First-principles data

| compound | symmetry | case | method | remark | result |
|---|---|---|---|---|---|
| Tl2SrPbI6 | C2/m | - | r2SCAN | - | mean electron mass 0.38 electron masses |
| trigonal Al4YBN6 | P3m1 | - | PBE | - | calculated smallest direct gap 2.109 eV |
| monoclinic GaSbSeTe2 | C2/m | - | LDA | - | density of states within about 0.2 eV of the Fermi level 0.343 states/eV per atom |
| Ba2SbVO6 | I4/mmm | - | r2SCAN | - | net moment 0.00 μB per atom |
| tetragonal NbHfO4 | P-4m2 | +1.5% uniaxial deformation along [100] | BLYP | - | density of states within about 0.2 eV of the Fermi level 0.685 states/eV per atom; energy relative to the unstrained cell 1.807 meV/atom; uniaxial stress, positive in tension 3.306 GPa |
| monoclinic Hf3WO8 | P2/m | - | LDA | - | volume 11.8 Å³ per atom |
| orthorhombic Sn2YKO6 | Amm2 | P = 2.5 GPa | PBEsol | - | hole mass (harmonic mean over directions) 1.581 m_e |
| perovskite-type VCdO3 | - | - | PBEsol | - | density of states within about 0.4 eV of the Fermi level 0.465 states/eV per atom; spin polarisation near the Fermi level 60.96 %; largest spin moment on one atom 0.878 μB; energy relative to the Cmcm structure -9.87 meV/atom |
| Ni4Al3In | Im-3m | - | PBEsol | - | volume 12.6 Å³ per atom |
| trigonal Sn3GeS2Se6 | P-3m1 | under biaxial strain of +1.6% in the (0001) plane | PBE+D3(BJ) | - | lattice constant a 3.802 Å; lattice constant c 23.23 Å; density 5.519 g/cm³; mean distance to the nearest neighbour 2.674 Å; shortest distance from Se to its first shell of neighbours 2.634 Å; longest distance from Se to its first shell of neighbours 2.723 Å |
| YScInN3 | P-3m1 | +1% biaxial strain in the (0001) plane | PBE | - | volume 13.3 Å³ per atom |
| Hf2ZrTiN4 | Cmmm | - | PET-OMAD-S (machine-learned potential) | without LO-TO splitting | top optical phonon 587 cm⁻¹ |